Relaxed structures from a DFT study of an N vacancy near the interface of amorphous Al2O3 on amorphous Si3N4

They can include metastable forms and reference structures, such as a clean host or a free molecule. Learned potentials proposed many of the starting structures, and made any amorphous part.

A periodic cell (Al104N143O156Si108, charge -2, net moment 1 μB), relaxed in HSE06:
511
Lattice="11 11 0 -11 11 0 0 0 22.616" pbc="T T T"
O 0.136 4.741 0.229
Si 0.901 6.2 0.158
Si -5.146 12.144 0.228
Si 5.839 12.116 0.231
N -4.375 13.687 0.223
N 6.592 13.673 0.216
O 0.118 15.743 0.235
Si 0.856 17.215 0.157
N 4.539 4.846 0.263
N 4.52 15.853 0.28
N -0.263 1.935 0.371
N -0.26 12.93 0.426
N 0.115 21.239 0.398
O 0.026 7.519 0.517
N 0.131 10.229 0.456
O -0.029 18.542 0.49
Si -0.922 19.919 0.64
Si -0.855 8.881 0.729
Al -9.012 9.887 0.727
N 2.301 3.22 0.76
Al 2.021 9.891 0.77
N 2.293 14.221 0.792
Si -4.989 15.207 0.762
Si 5.988 15.189 0.763
Al -2.197 2.357 0.958
O 8.577 11.574 1.04
Al -2.197 13.401 0.993
O -2.376 11.588 1.125
Si -7.817 12.736 1.056
Si 3.183 12.738 1.083
N 2.235 6.045 1.179
N 2.189 17.042 1.179
Si 3.162 4.609 1.272
N -9.025 11.61 1.26
N 1.974 11.613 1.333
Si 3.142 15.621 1.29
Si 3.366 7.318 1.44
N -4.087 9.142 1.398
N 6.822 9.088 1.399
Si 3.3 18.322 1.409
Si 0.313 0.673 1.477
Si 0.308 11.653 1.526
N -2.26 17.098 1.648
N -2.235 6.036 1.672
N 6.074 11.524 1.79
N -4.909 11.585 1.808
N -8.517 8.689 2.01
N 2.532 8.683 2.034
Si -3.481 10.714 1.997
Si 7.538 10.655 1.968
N -1.685 20.121 2.106
N -4.571 4.658 2.339
N -1.489 8.979 2.279
N -4.555 15.672 2.332
N -6.31 7.001 2.385
N 4.748 6.981 2.431
Si -5.153 8.355 2.528
N -6.96 12.857 2.539
Si -2.361 7.489 2.628
Si 5.915 8.318 2.636
N 4.064 12.863 2.551
N -2.163 3.157 2.673
Si -2.855 4.729 2.674
N -2.153 14.232 2.704
Si -2.848 15.816 2.67
Si -2.232 18.535 2.66
N 3.675 4.455 2.948
Si -6.092 11.403 3.04
N 3.68 15.481 2.973
N -0.098 0.389 3.088
N -6.184 9.598 3.112
Si 4.922 11.374 3.056
Si 5.097 5.415 3.188
N 4.855 9.553 3.219
N -0.068 11.31 3.156
Si 5.1 16.459 3.167
N -3.924 7.484 3.347
N 7.239 7.544 3.526
Si -7.83 9.307 3.457
Si 3.199 9.287 3.498
Si 9.674 10.134 3.54
Si -1.297 10.126 3.603
N -2.896 10.794 3.645
N 8.081 10.859 3.598
Si -7.628 13.918 3.721
Si 3.384 13.925 3.72
N -0.983 18.359 3.776
N -8.188 10.956 3.89
N 2.858 10.955 3.913
N 1.692 2.491 3.986
N 1.696 13.498 3.976
N 0.337 4.917 4.143
N -1.558 7.194 4.069
Si -9.722 11.827 4.071
Si 1.342 11.832 4.067
N 0.36 15.91 4.161
Si -2.12 3.062 4.431
N -2.517 16.126 4.423
N -2.582 4.95 4.453
N -5.377 11.727 4.545
Si -2.104 14.183 4.46
N 5.627 11.714 4.556
Si -0.881 5.799 4.709
Si -3.759 6.438 4.708
Si -0.768 16.951 4.664
N -5.305 5.652 4.786
N -5.326 16.576 4.765
Si -3.81 17.401 4.83
Si 0.733 3.564 4.984
Si 7.226 11.369 4.982
Si -3.769 11.477 4.979
Si 0.722 14.561 4.99
N -8.225 8.806 5.121
N 2.656 8.813 5.119
N -0.964 9.49 5.172
Si -0.993 19.488 5.164
N -3.306 13.248 5.285
N 7.702 13.157 5.287
N -6.947 13.807 5.337
N 4.054 13.796 5.345
N -0.736 2.757 5.488
N -0.757 13.812 5.528
Si -1.686 7.969 5.609
Si -8.299 10.508 5.587
Si 2.707 10.497 5.613
N -9.882 11.176 5.689
N 1.154 11.245 5.696
Si -6.104 12.402 5.894
Si 4.906 12.381 5.895
N -3.387 7.477 6.004
N -0.74 17.879 6.119
N -0.787 6.662 6.232
N 7.222 10.145 6.296
N -3.775 10.314 6.331
Si -0.133 10.415 6.367
Si 5.211 16.528 6.417
N -3.994 17.938 6.417
Si -0.096 21.189 6.377
N 1.569 3.766 6.49
Si 5.38 5.766 6.466
Si 2.839 7.869 6.501
N 1.541 14.701 6.502
Si 2.961 18.853 6.494
N -7.199 11.299 6.607
N 3.804 11.3 6.623
Si 3.269 3.538 6.688
N -6.362 7.243 6.731
N 4.468 7.335 6.703
Si 3.203 14.44 6.693
Si -3.827 13.907 6.823
Si 7.205 13.865 6.793
N 9.704 11.367 6.937
Si -0.955 2.043 7.122
N 3.914 5.043 7.069
Si 7.211 8.46 7.106
Si -3.825 8.682 7.084
N -1.261 11.513 7.051
N 3.799 15.964 7.062
N -4.926 12.601 7.171
N 6.077 12.596 7.167
Si -0.968 13.176 7.191
N 6.285 15.349 7.237
N 1.842 17.752 7.224
N 1.782 6.735 7.257
N -4.732 15.314 7.276
Si 8.332 10.56 7.527
Si -2.635 10.699 7.548
Si 0.125 17.561 7.493
Si 0.119 6.48 7.598
N -2.223 9 7.677
N 0.411 9.425 7.652
N -2.348 2.818 7.796
N 3.1 9.043 7.844
N 0.461 20.451 7.812
N 8.68 8.904 7.884
N -7.796 8.988 7.867
N -2.384 13.854 7.853
Si 0.904 3.896 8.09
N 3.521 13.535 8.133
N -7.458 13.554 8.113
Si 0.894 14.928 8.089
Si 2.952 5.865 8.206
Si 4.487 8.074 8.214
Si 3.523 11.839 8.225
Si -7.451 11.858 8.209
Si 2.925 16.854 8.233
Si -6.435 7.999 8.253
N -0.313 16.069 8.349
N 0.283 2.331 8.405
N -0.295 5.028 8.482
N 0.257 13.404 8.482
N -4.811 8.436 8.571
N 6.096 8.486 8.575
Si -0.865 8.85 8.65
Si -9.137 9.662 8.711
Si 1.776 9.695 8.659
Si -0.866 19.82 8.696
N 2.034 11.357 8.842
Si -4.726 12.117 8.821
Si 6.283 12.103 8.814
N -8.895 11.328 8.867
N 2.163 4.603 9.027
N -0.426 7.326 9.001
N 7.64 11.065 9.039
Si -4.992 15.051 9
Si 6.038 15.057 9.007
N -0.315 18.32 8.996
N -3.383 11.049 9.055
N 2.14 15.609 9.059
Si -2.694 3.232 9.437
N 3.775 6.935 9.389
N -6.215 11.477 9.366
N 4.774 11.487 9.371
N 3.825 17.884 9.401
N -3.488 4.815 9.546
N 6.708 13.556 9.547
Si -2.734 14.242 9.497
Si 3.268 3.449 9.579
N -4.316 13.549 9.595
Si 3.263 14.443 9.59
N -3.528 15.817 9.569
Si 1.196 1.539 9.664
Si 1.175 12.571 9.701
Si -0.381 16.941 9.876
Si -0.391 5.971 9.961
N -1.091 9.812 9.989
N -6.336 15.327 10.014
N 4.677 15.313 9.998
N -1.079 20.722 10.083
Si -4.785 8.455 10.302
Si 6.134 8.489 10.278
N 1.569 9.177 10.286
N 1.645 20.159 10.345
Si 8.383 10.321 10.428
Si -2.612 10.369 10.452
N 2.332 2.476 10.621
N 2.342 13.477 10.643
Al -7.901 8.132 10.722
Al 3.035 8.148 10.7
N -1.638 3.071 10.78
O -4.68 6.754 10.845
O 6.242 6.789 10.822
N -1.651 14.108 10.843
Si -3.352 5.703 10.896
N -6.274 9.112 10.869
N 4.663 9.14 10.905
Si -6.403 10.864 10.937
Si 4.573 10.883 10.943
Si -3.431 16.777 10.86
O -1.768 16.98 10.944
N 0.27 0.849 10.951
Al 4.513 5.845 11.004
O -1.742 5.981 11.003
Si 0.283 10.093 10.975
N 0.265 11.875 10.995
Al 4.565 16.813 11.025
Si 0.322 21.064 10.994
O 0.754 5.916 11.069
O 0.669 16.766 11.069
N -3.504 9.063 11.216
N 7.44 9.057 11.193
Si -1.161 1.612 11.554
Si -1.153 12.658 11.641
N 8.649 11.445 11.663
N -2.349 11.484 11.679
O 3.393 6.924 11.95
O -7.724 11.129 11.929
O 3.255 11.134 11.946
O 3.425 17.892 11.947
N -5.309 11.434 12.125
N 5.672 11.465 12.117
Al -1.694 15.427 12.125
Al -1.725 4.114 12.307
Al -8.344 12.78 12.298
Al 2.648 12.784 12.329
O -3.375 4.952 12.434
O -0.022 9.621 12.445
O -3.39 16.085 12.412
O 0.069 20.699 12.508
O 4.929 5.211 12.804
Al 0.97 5.808 12.773
O 4.942 16.192 12.815
Al 0.952 16.771 12.775
Al -3.638 11.311 12.899
Al 7.346 11.322 12.872
Al -3.695 8.469 12.989
Al 7.278 8.484 12.965
O -6.999 13.771 13.091
O 3.997 13.784 13.096
O -1.159 2.364 13.157
O -1.045 13.25 13.249
O -0.423 4.738 13.254
O -0.467 15.737 13.281
O 1.986 4.433 13.357
Al -6.259 10.233 13.374
Al 4.702 10.245 13.354
Al -5.645 12.751 13.434
Al 5.343 12.757 13.44
O 1.949 15.399 13.363
Al -6.691 7.234 13.472
O -4.829 7.237 13.483
Al 4.282 7.262 13.471
O 6.143 7.269 13.487
O 1.435 1.704 13.701
O 1.133 7.197 13.727
Al -1.064 9.726 13.741
O 1.473 12.69 13.744
O 1.111 18.194 13.68
Al -1.069 20.741 13.73
Al -4.512 5.483 13.818
O -2.119 8.267 13.818
Al -4.534 16.517 13.809
O -2.126 19.279 13.774
Al 0.596 3.352 13.895
Al 3.68 4.408 13.937
O -7.06 8.848 13.9
O 3.916 8.869 13.932
O -4.381 9.85 13.905
O 6.611 9.872 13.879
O -3.916 12.768 13.943
O 7.077 12.783 13.929
Al 0.524 14.3 13.893
Al 3.648 15.4 13.941
O 8.739 10.926 14.246
O -2.258 10.903 14.264
O -6.51 11.573 14.479
O 4.471 11.581 14.474
O 3.803 6.176 14.786
Al -2.171 12.724 14.818
Al 8.797 12.734 14.819
O 3.787 17.164 14.78
O 0.277 9.854 14.912
O 0.246 20.846 14.947
Al 0.881 8.195 15.041
Al -10.009 11.524 15.03
Al 0.868 19.183 15.01
O -3.138 5.972 15.091
Al 1.006 11.528 15.058
O -5.053 15.29 15.145
O -3.147 16.975 15.072
O 5.954 15.291 15.164
Al -2.186 7.422 15.413
Al -2.191 18.425 15.373
O -2.256 3.429 15.501
Al 7.465 10.284 15.532
O -2.258 14.415 15.517
Al -3.527 10.274 15.565
O -0.497 1.271 15.685
O 0.543 3.578 15.676
O 3.389 3.686 15.663
O -0.486 12.242 15.734
O 0.524 14.566 15.68
O 3.38 14.691 15.668
O -0.486 18.369 15.942
O -0.477 7.392 15.975
O -8.665 11.12 16.085
O 2.338 11.12 16.123
Al -3.535 4.573 16.189
Al 3.096 6.764 16.248
O 2.189 8.278 16.221
Al -6.743 11.256 16.193
Al 4.26 11.254 16.191
Al -3.539 15.568 16.167
Al 3.088 17.753 16.248
O 2.186 19.269 16.186
O -2.894 8.775 16.343
O 8.102 8.782 16.294
O 6.035 10.703 16.428
O -2.831 11.865 16.433
O 8.166 11.88 16.421
O -4.968 10.683 16.465
Al -6.048 14.465 16.505
Al 4.942 14.47 16.506
O 1.746 5.684 16.598
O 1.736 16.677 16.595
Al -0.933 3.575 16.65
Al 1.966 3.932 16.674
Al -0.942 14.566 16.666
Al 1.947 14.921 16.672
O -6.117 12.759 16.876
O 4.879 12.766 16.869
Al 0.164 6.287 17.198
Al -8.682 9.717 17.247
Al 0.154 17.287 17.189
O -1.218 5.185 17.349
Al 2.336 9.72 17.281
Al 9.919 11.812 17.331
Al -4.377 12.31 17.29
Al 6.613 12.308 17.279
Al -1.089 11.802 17.367
O -4.194 14.194 17.352
O 6.815 14.194 17.358
O -1.221 16.18 17.363
O -4.206 16.669 17.549
O -4.207 5.674 17.572
O -7.03 10.107 17.579
O 3.992 10.109 17.587
O 4.149 6.818 17.651
O 4.145 17.816 17.651
O -1.4 2.486 17.969
O 9.59 10.183 17.997
O -1.409 13.48 17.985
O -1.436 10.185 18.073
O -6.453 15.154 18.097
O 4.55 15.156 18.101
Al -5.159 6.969 18.236
Al 5.851 6.971 18.214
Al -2.794 8.955 18.233
Al 8.215 8.963 18.171
O 0.495 0.804 18.33
O 1.498 3.419 18.296
O -4.641 8.603 18.305
O 6.355 8.607 18.262
O 1.494 14.409 18.301
O 0.479 11.801 18.377
O 1.35 9.273 18.625
Al -5.581 10.107 18.61
Al 5.42 10.099 18.636
O 1.337 20.263 18.589
Al -4.695 15.335 18.746
Al 6.307 15.321 18.747
O 0.813 6.438 18.813
O -2.035 7.436 18.829
O -4.287 11.389 18.843
O 6.682 11.405 18.833
O 0.805 17.438 18.807
O -2.039 18.431 18.773
Al 3.67 6.212 19.29
Al -0.023 10.286 19.299
Al 3.653 17.221 19.297
Al -0.033 21.286 19.25
Al 1.482 1.911 19.397
Al -1.826 5.763 19.387
Al 1.471 12.915 19.424
Al -1.819 16.761 19.351
Al -1.794 3.143 19.53
Al -1.79 14.15 19.539
O -3.089 4.461 19.603
O -3.086 15.461 19.593
O -7.729 12.794 19.685
O 3.258 12.795 19.701
Al -6.98 14.37 19.659
Al 4.009 14.371 19.657
O -0.662 4.469 19.773
O 5.384 6.139 19.813
O -5.64 6.166 19.84
O -0.66 15.47 19.777
Al 1.097 4.809 19.924
Al 1.277 7.816 19.871
Al 1.089 15.818 19.94
Al 1.26 18.825 19.854
O 2.943 4.791 19.973
O 3.093 7.705 20.003
O 8.024 9.469 19.965
O 2.932 15.793 19.974
O 3.074 18.721 19.988
O -2.995 9.443 20.086
O -6.476 10.163 20.145
O 4.505 10.162 20.156
O -5.295 14.424 20.192
O 5.693 14.43 20.196
Al -3.098 11.288 20.308
Al 7.889 11.278 20.287
O -0.139 8.773 20.408
O 9.795 11.273 20.412
O -2.879 13.085 20.382
O 8.105 13.079 20.367
O -0.161 19.78 20.372
O -1.208 11.252 20.471
Al -1.824 19.187 20.541
Al -1.79 8.178 20.612
O -9.591 11.53 20.674
O 1.401 11.53 20.712
O 1.05 3.148 20.899
O 1.04 14.147 20.925
Al -7.669 11.348 20.955
Al 3.32 11.345 20.97
O -1.925 6.447 21.093
O -1.933 17.458 21.052
O 1.143 6.319 21.161
Al -6.896 8.705 21.163
Al 4.103 8.702 21.174
Al -3.773 14.417 21.229
Al 7.212 14.398 21.23
O 1.125 17.327 21.162
O 5.919 8.092 21.41
O -5.084 8.1 21.481
Al -0.062 0.526 21.668
Al -0.062 11.516 21.719
O 6.735 11.03 21.777
O -4.233 11.062 21.801
Al -5.677 6.341 21.867
Al 5.34 6.34 21.851
O -8.127 9.764 21.866
O 2.865 9.755 21.887
O -4.171 5.264 22.217
Al -3.936 9.243 22.195
Al 7.005 9.217 22.228
O -4.16 16.271 22.198
O -2.185 19.801 22.195
O -2.221 3.737 22.281
O -2.123 8.777 22.293
O -2.208 14.762 22.29
N -6.787 12.205 22.39
N 4.188 12.199 22.404
Al -2.3 5.487 22.535
O -7.087 7.453 22.484
O 3.968 7.463 22.512
Al -2.298 16.523 22.521
Si 0.803 3.253 22.556
Si 0.796 14.257 22.585
